Within PBEsol, harmonic, CsBiOSe (space group P4/nmm) is found to have a lowest Γ-point optical phonon frequency (PBEsol, negative if imaginary) of 40 1/cm, a PBEsol wavenumber of the highest mode at q = 0 with no LO-TO correction of 621 1/cm, a minimum phonon wavenumber over wave vectors that double the unit cell (DFT-PBEsol, negative when imaginary) of 20 1/cm, a PBEsol minimum phonon frequency ω_min (negative if imaginary, otherwise set to 0) of 0 1/cm, a top of the phonon spectrum calculated with PBEsol of 627 1/cm and a PBEsol mean phonon frequency ⟨ω⟩ of 135 1/cm.
ZrAu4 (space group I4/m) (element: Au) was studied in PBEsol, harmonic, where its lowest Γ-point optical phonon frequency (PBEsol, negative if imaginary) equals 81 1/cm, its PBEsol wavenumber of the highest mode at q = 0 with no LO-TO correction equals 176 1/cm, its minimum phonon wavenumber over wave vectors that double the unit cell (DFT-PBEsol, negative when imaginary) equals 44 1/cm, its PBEsol minimum phonon frequency ω_min (negative if imaginary, otherwise set to 0) equals 0 1/cm, its maximum lattice vibrational frequency at the PBEsol level equals 193 1/cm and its PBEsol mean phonon frequency ⟨ω⟩ equals 108 1/cm.